- clean surface of Al2O3 in the amorphous phase, C atom (bonded to 2 O and C) of intact adsorbed acetic acid, coverage 0.90 per nm²: r²SCAN ΔSCF on r²SCAN+rVV10 geometries (remark: not checked against measurements; one small patch, and a learned potential made the glass; at best metastable, as a reacted form is lower) initial-state part of the C 1s shift (relative to C bonded to 2 O and C in gaseous AcOH) 2.20 eV